First-principles data

Hg2Ga2S3Se in R3m by SCAN+rVV10 (remark: doubtful: it includes the strain energy of another functional's geometry) -> ΔHf -0.26 eV per atom
tetragonal UNiSn₂ in P4/nmm by PET-OMat-S (machine-learned potential) (remark: not the ground state) -> ΔHf -0.17 eV per atom